Q: What does r2SCAN meta-GGA give for an O atom (bonded to 1 In, 1 Ga and 2 Zn; 2.58 Å from the defect) at an O vacancy holding two H (charge 0; as two H on metals; the missing O was bonded to 3 In and 1 Zn; nearest metals Zn at 1.9 Å, In at 2.2 Å, In at 2.2 Å, In at 2.3 Å and Zn at 3.0 Å) in amorphous InGaZnO4 (remark: such values missed their lab check; a learned potential made the glass)?
A: The ¹⁷O C_Q is 3.61 MHz and the EFG asymmetry parameter η is 0.21.